Calculated properties

r2SCAN+rVV10 run on wz-GaN:Mg,Hf with 8.33% Mg and 8.33% Hf as percentages of all cation sites, (0001) film, 0% epitaxial strain, one Ga40Mg4Hf4N48 SQS supercell, single-domain state (remark: not checked against measurements) finished: piezoelectric stress coefficient e33 = 1.25 C m⁻², piezoelectric stress coefficient e31 = -0.50 C m⁻², piezoelectric stress coefficient e15 = -0.30 C m⁻², e31,f = -0.91 C m⁻²
DFT (LDA) run on wurtzite Al0.75Sc0.25N with Lu on 8.33% of the cation sites, stress-free, one quasi-random Al32Sc12Lu4N48 cell, single domain (remark: not checked against measurements) finished: piezoelectric stress coefficient e33 = 2.68 C m⁻², piezoelectric stress coefficient e31 = -0.80 C m⁻², piezoelectric stress coefficient e15 = -0.28 C m⁻², e31,f = -2.60 C m⁻²
DFT (LDA) run on polar o-Hf0.5Zr0.5O2 with 3.12% of the cations replaced by Mg and 1.56% of the O sites left vacant as compensation, Zr16Hf15MgO63 SQS (one configuration), (001) film, in-plane strain 0% biaxial, single domain, long axis labelled 1, polarization axis labelled 3 with its sense taken from the fluorite parent (remark: not checked against measurements) finished: piezoelectric stress coefficient e33 = -1.44 C m⁻², piezoelectric stress coefficient e31 = -0.99 C m⁻², piezoelectric stress coefficient e32 = -1.46 C m⁻², piezoelectric stress coefficient e15 = -0.15 C m⁻², piezoelectric stress coefficient e24 = 0.74 C m⁻²
DFT-PBEsol run on GaN (wurtzite), Lu content 50% of cation sites, 0 GPa, Ga24Lu24N48 quasirandom supercell, single configuration, one polar domain (remark: not checked against measurements) finished: piezoelectric stress coefficient e33 = 2.39 C m⁻², piezoelectric stress coefficient e31 = -0.59 C m⁻², piezoelectric stress coefficient e15 = -0.20 C m⁻², e31,f = -2.40 C m⁻²
DFT (LDA) run on AlN (wurtzite), In content 33.3% of cation sites, 0 GPa, Al32In16N48 quasirandom supercell, single configuration, one polar domain (remark: not checked against measurements) finished: piezoelectric stress coefficient e33 = 1.35 C m⁻², piezoelectric stress coefficient e31 = -0.63 C m⁻², piezoelectric stress coefficient e15 = -0.42 C m⁻², e31,f = -1.07 C m⁻²
DFT (LDA) run on wurtzite Al0.75Sc0.25N with Ca on 2.08% of the cation sites and O on 2.08% of the anion sites, stress-free, one quasi-random Al35Sc12CaN47O cell, single domain (remark: not checked against measurements) finished: piezoelectric stress coefficient e33 = 2.54 C m⁻², piezoelectric stress coefficient e31 = -0.78 C m⁻², piezoelectric stress coefficient e15 = -0.32 C m⁻², e31,f = -2.32 C m⁻²
r2SCAN+rVV10 run on polar o-Hf0.5Zr0.5O2 with 6.25% of the cations replaced by Er and 1.56% of the O sites left vacant as compensation, Hf15Zr15Er2O63 SQS (one configuration), (001) film, in-plane strain -2% biaxial, single domain, long axis labelled 1, polarization axis labelled 3 with its sense taken from the fluorite parent (remark: not checked against measurements) finished: piezoelectric stress coefficient e33 = -0.89 C m⁻², piezoelectric stress coefficient e31 = -0.57 C m⁻², piezoelectric stress coefficient e32 = -1.69 C m⁻², piezoelectric stress coefficient e15 = 0.02 C m⁻², piezoelectric stress coefficient e24 = 0.79 C m⁻²
DFT (LDA) run on polar o-ZrO2 with 6.25% of the cations replaced by Er and 1.56% of the O sites left vacant as compensation, Zr30Er2O63 SQS (one configuration), (001) film, in-plane strain -2% biaxial, single domain, long axis labelled 1, polarization axis labelled 3 with its sense taken from the fluorite parent (remark: not checked against measurements; functionals disagree widely) finished: piezoelectric stress coefficient e33 = -1.08 C m⁻²